DFT results

With BLYP, we obtain for Nb substituting for W (7-fold site) in MoW2O8 (space group Amm2) (1 in 6) (remark: doubtful: it includes the strain energy of another functional's geometry) a substitution energy E_sub of -2.18 eV.